Computed values

Compound	Space group	Method	Result
Sn2VI6	C2/m	r2SCAN+U+rVV10 shifted to the HSE06 gap	refractive index n for 589 nm light polarised at 37° to the c axis 2.66; n_b(589 nm) 2.76; refractive index at 589 nm in a direction 51° from the a axis 2.79
Na₂TlInS₄	P2/m, #10	r2SCAN shifted to the HSE06 gap	refractive index at 589 nm normal to the ab plane 2.62; n_b(589 nm) 2.82; refractive index along the a axis at 589 nm 2.85
Fe₇(PO₄)₆	P-1, #2	r2SCAN+U shifted to the HSE06 gap	n (λ = 589 nm, E at 45° to b) 1.86; refractive index at 589 nm in a direction 30° from the a axis 1.91; n (λ = 589 nm, E at 46° to b) 1.93
MgInIO₆	P-31c, #163	r2SCAN shifted to the HSE06 gap	refractive index at 589 nm (E ⊥ c) 1.92; RI at 589 nm (along c) 1.86
MnNbVO₆	P2₁/m, #11	r2SCAN+U shifted to the HSE06 gap	refractive index along the a axis at 589 nm 2.35; n_b(589 nm) 2.36; refractive index at 589 nm normal to the ab plane 2.62
Ce₃CuGeS₇	P6₃, #173	r2SCAN shifted to the HSE06 gap	refractive index at 589 nm (E ⊥ c) 2.52; RI at 589 nm (along c) 2.46
TlGdSeS	R3m, #160	r2SCAN+rVV10 shifted to the HSE06 gap	refractive index at 589 nm (E ⊥ c) 2.88; RI at 589 nm (along c) 2.95
TlCuPS₃	P2₁/c, #14	r2SCAN shifted to the HSE06 gap	n_b(589 nm) 2.64; refractive index at 589 nm in a direction 53° from the a axis 2.67; refractive index n for 589 nm light polarised at 12° to the c axis 2.78